BiSbTe₃, two-dimensional (2D) nanosheet; PBE0@PBE; calculated widest DOS gap near the Fermi level EF 1.767 eV; calculated energy separation between the highest filled and lowest empty states 1.767 eV
tetragonal strontium iron rhodium arsenide (SrFeRhAs₂) (I4̄m2), neutral arsenic on the iron site, 25-atom supercell, referenced to the pure elements; PET-OMat-S (machine-learned potential); defect formation enthalpy ΔHf 1.27 eV
monoclinic Co-Rh-Ni-Cu compound CoRhNi₂Cu₃ (P2₁/m); DFT (PBEsol); volume 11.3 A^3/atom
epsilon-Fe₅Al₈; hybrid DFT (HSE06) (remark: doubtful: it includes the strain energy of another functional's geometry); heat of formation -0.07 eV atom⁻¹
(110) tetragonal V-Rh-Pt compound V₅RhPt₄ surface (P4/mmm), slab thickness = 3.8 Å; DFT (r2SCAN); DOS within ~0.2 eV of EF 1.205 states/eV per atom
strontium titanium nitride (SrTiN₂), (100)-oriented slab, approx. thickness 10 Å, Ge instead of the outermost Ti; mTASK; electron affinity 1.99 eV
monoclinic nickel manganese oxide (Ni₂Mn₃O₈) (C2/m), copper substitutional on nickel, 1 in every 8 substituted; DFT (PBEsol); substitution energy E_sub 0.57 eV
InGa3Te2Se2 (P3m1), neutral Ga-on-Te antisite (site 1 of 4), 48-atom cell; HSE06+D3(BJ); calculated widest DOS gap near the Fermi level EF 0.405 eV; calculated energy separation between the highest filled and lowest empty states 0.000 eV
(001) monoclinic CuI₂Br surface (P2₁/m), slab thickness = 10.3 Å; hybrid DFT (HSE06); calculated E_gap 0.66 eV
trigonal Cd₃STe₂ (P3m1), neutral sulfur monovacancy (site 1 of 2), 48-atom supercell, referenced to the pure elements; DFT (r2SCAN); defect formation enthalpy ΔHf 2.84 eV
RuNi2Al3 (P-3m1), Si substituting for Al (next to 6 Ni and 2 Ru), 1 in 18; hybrid DFT (HSE06); substitution energy E_sub 0.46 eV
TaRhCuNi3 (R3m); r²SCAN+rVV10; calculated E_gap 0.00 eV
tetragonal germanium disulfide (P4₂/nmc), lithium substitutional on germanium, 1 in every 8 substituted; r²SCAN+D3(BJ) (remark: doubtful); cell spin magnetic moment 0.114 μB; highest spin moment of any atom 0.012 μB
hexagonal manganese rhodium arsenide (MnRhAs) (P6₃mc), neutral rhodium on the manganese site, 36 atoms/cell; DFT (r2SCAN); average outward displacement of the defect's nearest neighbors -0.011 Å; maximum displacement of a host atom from its unrelaxed position 0.058 Å
pseudowollastonite-type strontium metasilicate, calcium substitutional on strontium (site 2 of 2), 1 in every 6 substituted; DFT (r2SCAN); substitution energy E_sub 0.18 eV
Hf5NbRu4 (P4/mmm), (101) surface, 12.6 Å film; GAM; DOS within ~0.2 eV of EF 0.579 states/eV per atom